Calculated properties

ordered CdS0.75Te0.25 (Cm), (010)-oriented surface, d_slab = 8.5 Å by PBEsol => γ_surf 0.3 J m⁻²
Ti4Fe2As3 (Amm2) by HSE06 (remark: doubtful) => E_f -0.8 eV/atom
CuNb2O6 (copper niobate) (P-1) by MACE-MPA-0 (machine-learned potential) (remark: not the ground state; without LO-TO splitting) => ω_max(Γ) 813 1/cm
CaAuAl (P4/nmm), (100)-oriented surface, d_slab = 15.0 Å by MS-B86bl => computed Eg 0.0 eV
CaAl2O4 (monocalcium aluminate) (P2_1/m), (010)-oriented surface, d_slab = 3.8 Å by PBEsol => E_vac − E_CBM 1.7 eV
Ba2Pd4SbBi3 (C222) by SG4 => electronic density of states near the Fermi level (within about 0.4 eV) 0.536 states/eV per atom
Mg6Ir2Rh (P-3m1), (0001)-oriented surface, d_slab = 8.4 Å by HSE06 => workfunction 3.3 eV
VTaO4 (P21/c), (010) surface, 9.4 Å film by GAM => magnetization M 0.3 μ_B/atom
Sn2BiSbSe4S (Cm) by PET-OMAD-S+D3(BJ) (machine-learned potential) (remark: doubtful: the cell and its end members may not have kept one structure) => alloy formation enthalpy from the Cm parent compounds Sn2BiSbSe5 and Sn2BiSbS5 11.03 meV/atom
ZrTiNi4Si12 (C2/m) by r2SCAN => atomic volume 14 Å3/atom
Ge3S2I2 (C2/m), nanosheet, 1-layer-thick film by rVV10 => energy of cleavage 0.4 J m⁻²
Y6Co2Zn (Immm), Fe(Co) (9-fold site), 1 of 8 replaced by PBEsol (remark: doubtful: the cells may be in different spin or electronic states, so their differences needn't come from the stated change) => substitutional energy 0.6 eV
RbKSn2Bi2 (P3m1), neutral V(Bi) (site 1 of 2), supercell of 24 atoms by r2SCAN => mean radial displacement of the defect's first coordination shell (positive outward) -0.411 Å, maximum atomic displacement in the host lattice 0.412 Å
RuPt (P4/nmm), (110)-oriented surface, d_slab = 5.7 Å by WC (remark: doubtful: it includes the strain energy of another functional's geometry) => γ_surf 3.0 J m⁻²
Ti6CSb2 (Fm-3m), (101)-oriented surface, d_slab = 4.8 Å by HISS (remark: doubtful) => E_vac − E_CBM 3.9 eV
YTi2Ga2 (I4/mmm) by PET-OMat-S (machine-learned potential) => C44 54.87 GPa, Poisson's ratio (Voigt–Reuss–Hill average) 0.327